Q: What does PET-OMat-S (machine-learned potential) give for Ba2Ga4Li3Pd (P-4m2)?
A: The heat of formation is -0.33 eV atom⁻¹.